Computed values

When orthorhombic NbSi6Ta2 [C222, orthorhombic] (under biaxial strain of -0.8% in the (100) plane) is calculated with PBE, the maximum first-shell Si–neighbour separation r_max is 2.843 Å and the εzz (z normal to the (100) plane) is 0.336 %.

When monoclinic GePdPt7Si7 [Pm, monoclinic] (-0.75% [001] uniaxial strain) is calculated with r²SCAN, the maximum first-shell Si–neighbour separation r_max is 2.913 Å and the ⟨ε⊥⟩ is 0.262 %.

When monoclinic CoGeIrSi [P21, monoclinic] (-1% [001] uniaxial strain) is calculated with r²SCAN, the maximum first-shell Si–neighbour separation r_max is 3.054 Å and the ⟨ε⊥⟩ is 0.357 %.

When sillimanite (Al2O5Si) is calculated with PBEsol, the maximum first-shell Si–neighbour separation r_max is 1.655 Å.